Simulation summary

1. orthorhombic GeAsSe (001)/tetragonal BaSe3 (001) stack: r2SCAN+rVV10 with HSE06 band edges ΔEv (GeAsSe relative to BaSe3) 0.404 eV, ΔEc (GeAsSe relative to BaSe3) 0.823 eV
2. Fm-3m HfC(100) on F-43m BAs(110): r2SCAN+rVV10 (remark: this method failed a lab check: work of separation) work of separation per unit area 1.69 J/m²
3. NbNiB3 (Cmcm): r²SCAN (remark: the magnetic order is undecided) maximum atomic magnetic moment μ_max 0.14 μ_B, Js 0.05 T, spin polarization ratio at the Fermi energy (absolute value) 50 %, energy gain of the FM state over the most stable alternative spin configuration 3 meV per magnetic atom
4. orthorhombic Pd3B (001)/C49 ZrSi2 (001) junction: r2SCAN+rVV10 work of separation per unit area 3.30 J/m², smallest cross-interface atomic separation 2.13 angstrom, Φ(Pd3B) − Φ(ZrSi2) 0.565 eV